Computed values

MnRh2Zn (No. 225) by r2SCAN -> d ln μ/d ln V of the magnetic moment μ 0.62, bulk modulus 187 GPa
Ca2Sc3Sb4 (No. 14) by r2SCAN+rVV10 -> d ln μ/d ln V of the magnetic moment μ 1.09, bulk modulus 60.6 GPa
MnAgAuGa (No. 115) by r2SCAN -> d ln μ/d ln V of the magnetic moment μ 0.34, bulk modulus 109 GPa
La2YIr (No. 62) by r2SCAN -> d ln μ/d ln V of the magnetic moment μ 3.11, bulk modulus 41.7 GPa